With RPBE//rev-vdW-DF2, we obtain for SiH3 adsorbed on silicon-terminated IrSi(011) (lattice axes b < a < c) with a precoverage of 7.6 Si per nm² (1.57 nm² of surface per periodic cell) (remark: the same calculation in rev-vdW-DF2 missed its lab check on clean surfaces; an adsorbed state may be short-lived) a change in E_ads with respect to the pristine surface (positive = less strongly bound) of 0.56 eV.